According to transition-state theory on r2SCAN+rVV10 (no better than guessing on published processes), the initial uptake of bis(ethylcyclopentadienyl)ruthenium after the inhibitor butylphosphonic acid (100 Pa; a layer with a one-molecule gap in each cell wherever it stays) on bare Ru(0001) versus hydroxylated monoclinic ZrO2(-111), with 4.5 bridging OH per nm² (precursor at 10 Pa) (remark: this method missed its lab check on sticking probabilities; first steps on ideal surfaces, not a film's selectivity; this approach missed its lab check on selectivity; uptake on Ru(0001) is rough; uptake on ZrO2 is rough) has a base-10 logarithm of the uptake rate on Ru(0001) relative to ZrO2 at 150 °C of 10.5 and a base-10 logarithm of the uptake rate on Ru(0001) relative to ZrO2 at 250 °C of 8.5.